DFT results

## single Ge-for-Si substitution 0.7 Å under the mixed Si–Ti termination of TiSi(210), a > c > b
rev-vdW-DF2 results
height of Ge above the clean surface's top atoms: -0.50 Å
displacement of Ge from the lattice site: 0.17 Å
distance from Ge to the nearest Si: 2.42 Å
distance from Ge to the nearest Ti: 2.52 Å
Bader charge of Ge: -1.02 e
largest displacement of a host atom: 0.05 Å